When cubic CrWO₆ [Fm3̄m] is calculated with CHGNet 0.3.0 (machine-learned potential), the compression modulus is 180 GPa.

When β-MnAu is calculated with PBE (remark: not the ground state), the Debye temperature ΘD from the average sound velocity is 222.9 K.